Computed values

PBEsol ΔSCF on HSE06 geometries predicts that a Si atom (bonded to 4 Si at 2.35 to 2.48 Å; 2.2 Å from the defect's centre; 7.6 Å into the Si from the interface) at a Si vacancy (charge -1; spin moment 1 μB; 8.8 Å into the Si from the interface) in a stack of SiO2/Si(001) (model 3) (remark: atoms' shifts narrowly missed their lab check; one small model of the interface; the mean of any spin-split line; atoms move off their sites; the frozen core made Si's shifts 12% too large in test molecules) has an EB(Si 2p, with defect) − EB(Si 2p, same atom without defect) of -0.40 eV. PBEsol ΔSCF on r2SCAN geometries gives the Al_Si-C_i complex in diamond cubic Si (charge -1, atom: Si with 1 C at 1.80 Å, 3 Si at 2.33 to 2.44 Å and 1 Al at 2.63 Å, 1.8 Å from the defect) (remark: such values missed their lab check; one k-point can split like atoms by about 0.3 eV; the frozen core may make Si's shifts 10 to 20% too large) a Si 2p core-level binding energy shift from the defect-free crystal of -0.18 eV.